Computed values

| formula | case | functional | remark | energy difference from the polar Pca2_1 phase, E − E(Pca2_1) [meV per formula unit] |
|---|---|---|---|---|
| tetragonal polymorph of HfO<sub>2</sub> (P42/nmc) with tin replacing 6.25% of the host cations | cell and ions relaxed to zero stress, single Hf<sub>30</sub>Sn<sub>2</sub>O<sub>64</sub> SQS cell | PBEsol | the same calculation in r2SCAN+rVV10 missed its lab check | 67.6 |